DFT results

According to RPBE//r2SCAN+rVV10, the etch step (*O)3SiBr + HF(g) + H2O(g) → (*O)2SiBrF + *OH + H2O(g) (HF breaking the Si-O back bond, with H2O as the proton's relay) on α-cristobalite SiO2(101) surface with 4.9 single silanols/nm² (1.63 nm² cell) (remark: not checked against measurements) has a co-adsorption energy of both molecules before reaction (negative if bound) of -0.76 eV, a reaction energy (from the separated reactants to the separated products) of 1.27 eV, a reaction energy (from the separated reactants to the separated products, at the best site found) of 0.00 eV and a reaction energy (from the separated reactants to the adsorbed products, before desorption) of 0.93 eV.

At the HSE06-D3(BJ)//r2SCAN+rVV10 level, the etch step (*Si)2(*SiH)SiH + H2O(g) + H2O(g) → (*Si)(*SiH)SiH(OH) + *SiH + H2O(g) (H2O breaking the Si-Si back bond, with a second H2O as the proton's relay) on H-terminated Si(100)-(2×1), one H per dimer atom (1.18 nm² cell) (remark: not checked against measurements) shows a co-adsorption energy of both molecules before reaction (negative if bound) of -0.59 eV, a reaction energy (from the separated reactants to the separated products) of 0.07 eV, a reaction energy (from the separated reactants to the adsorbed products, before desorption) of -0.30 eV and a desorption energy of the gaseous product of 0.37 eV.

At the HSE06-D3(BJ)//r2SCAN+rVV10 with a ωB97M-V cluster correction level, the etch step (*Si)Si(OH)3 + H2O(g) + H2O(g) → *SiH + H2O(g) + Si(OH)4(g) (H2O breaking the last Si-Si back bond, with a second H2O as the proton's relay; once the site has reacted with 2 H2O) on Si0.5Ge0.5(100)-(2×1), with one H on each dimer atom (at the Si that starts bonded to O at 1.63, O at 1.64, O at 1.65 and Si at 2.36 Å, whose 2.36 Å bond breaks, 1.22 nm² cell) (remark: not checked against measurements; one random arrangement of the alloy) shows a co-adsorption energy of both molecules before reaction (negative if bound) of -0.91 eV.

At the r2SCAN+rVV10 level, the etch step (*N)3Si(NH2) + HF(g) + H2O(g) → (*N)3SiF + H2O(g) + NH3(g) (HF replacing NH2, with H2O as the proton's relay) on a-Si3N4 surface at coverages of 4.3 nm⁻² for NH2 and 4.3 nm⁻² for NH (at the Si that starts bonded to N at 1.73, N at 1.73, N at 1.79 and N at 1.79 Å, whose 1.73 Å bond breaks, 1.16 nm² cell) (remark: not checked against measurements; one patch of a glass that a learned potential made; one site of one small amorphous model; the surface is metastable, as it has a lower form) shows a co-adsorption energy of both molecules before reaction (negative if bound) of -1.74 eV.

At the rev-vdW-DF2//r2SCAN+rVV10 level, the etch step (*Ge)2(*GeCl)GeCl + H2O(g) + H2O(g) → (*Ge)2(*GeCl)Ge(OH) + HCl(g) + H2O(g) (H2O replacing Cl, with a second H2O as the proton's relay) on Ge(100)-(2×1), with one Cl on each dimer atom (1.28 nm² cell) (remark: not checked against measurements) shows a co-adsorption energy of both molecules before reaction (negative if bound) of -0.99 eV, a reaction energy (from the separated reactants to the separated products) of 0.53 eV, a reaction energy (from the separated reactants to the adsorbed products, before desorption) of -0.23 eV and a desorption energy of both gaseous products of 0.77 eV.

According to r2SCAN+rVV10, the reaction N-AlMe2* + NH3 + NH3 → N-AlMe(NH2)* + CH4 + NH3 (co-reactant's ligand exchange; following N-H* + AlMe3 → N-AlMe2* + CH4; the grafted Al is bonded to one N and one NH2 of the surface) on NH2/H-terminated AlN(10-10), with one NH2 per surface Al and one H per surface N (0.93 nm² cell) (remark: not checked against measurements) has a co-adsorption energy of both molecules before reaction (negative if bound) of -0.80 eV, a reaction energy (from the separated reactants to the separated products) of -0.62 eV, a reaction energy (from the separated reactants to the separated products, at the best site found) of -1.16 eV, a reaction energy (from the separated reactants to the adsorbed products, before desorption) of -1.35 eV and a desorption energy of both gaseous products of 0.73 eV.